DFT results

With r2SCAN meta-GGA, we obtain for a Zn atom (bonded to 4 O; 3.67 Å from the defect) at an O vacancy holding one H (charge +1; as H on metal; the missing O was bonded to 2 In and 2 Zn; nearest metals Zn at 1.7 Å, In at 2.3 Å, Zn at 2.4 Å, In at 2.8 Å and Zn at 4.3 Å) in amorphous InGaZnO4 of low density (5.24 g/cm³) (remark: such values missed their lab check; a learned potential made the glass; includes a lasting rearrangement of the glass) a C_Q (e²qQ/h) of ⁶⁷Zn of 37.1 MHz and an asymmetry parameter of the nuclear quadrupole interaction of 0.76. Calculations on a Zn atom (bonded to 4 O at 1.95 to 2.06 Å) in amorphous In-Ga-Zn-O (In:Ga:Zn = 4:2:3) (defect-free, melt-quenched sample 5) with r2SCAN with semicore states (remark: such values missed their lab check; a learned potential made the glass) yield a C_Q (e²qQ/h) of ⁶⁷Zn of -11.0 MHz. Calculations on a Zn atom (neighbours O at 1.96, 1.98, 2.01 and 2.05 Å; nearest metal Zn at 3.05 Å; 2.05 Å from the defect) at an O vacancy (charge +2; the missing O was bonded to 1 Ga and 3 Zn; nearest metals Zn at 2.1 Å, Zn at 2.4 Å, Ga at 2.5 Å, Ga at 2.9 Å and Zn at 3.2 Å) in amorphous In-Ga-Zn-O (In:Ga:Zn = 1:3:6) with r2SCAN meta-GGA (remark: such values missed their lab check; a learned potential made the glass; the structure isn't a minimum in HSE06; includes a lasting rearrangement of the glass; the sign means little, as η is near 1) yield a C_Q (e²qQ/h) of ⁶⁷Zn of -12.5 MHz and an asymmetry parameter of the nuclear quadrupole interaction of 0.99. With r2SCAN meta-GGA, we obtain for a Zn atom (bonded to 4 O; 3.26 Å from the defect) at interstitial H (charge -1; as a hydroxyl; nearest metals In at 2.6 Å, Zn at 2.6 Å, In at 2.6 Å, In at 2.6 Å and Zn at 2.7 Å) in amorphous In-Ga-Zn oxide (In:Ga:Zn = 2:1:1) (remark: such values missed their lab check; a learned potential made the glass; it may ionize in a larger cell; metals trap two of the electrons, and in HSE06 such forms are almost never as stable as charge +1) a C_Q (e²qQ/h) of ⁶⁷Zn of -23.0 MHz and an asymmetry parameter of the nuclear quadrupole interaction of 0.39. Calculations on a Zn atom (bonded to 4 O at 1.98 to 2.08 Å) in amorphous In-Ga-Zn-O (In:Ga:Zn = 1:1:4) (defect-free, melt-quenched sample 1) with r2SCAN with semicore states (remark: such values missed their lab check; a learned potential made the glass) yield a C_Q (e²qQ/h) of ⁶⁷Zn of 38.6 MHz.